compound & space group & functional & average volume per atom [A^3/atom] \\
\hline
Ir2 Pd1 Pt1 & #123 & rVV10 & 15.4 \\
HfWMn4 & P-3m1 & GGA-PBEsol & 12.7 \\
As3 B6 In1 N4 & #44 & GGA-PBEsol & 10.2 \\
As1 La4 Pb1 Te2 & #10 & r²SCAN+rVV10 & 33.4 \\